Calculated properties

Crystal; Space group; Method; Longitudinal speed of sound in a polycrystal [km/s]; Transverse speed of sound in a polycrystal [km/s]; Elastic Debye temperature [K]
IrRhCoNi; R3m; PBEsol; 5.795; 3.199; 459.1
Y3BiO4Se2; Amm2; PBEsol; 4.478; 2.274; 293.0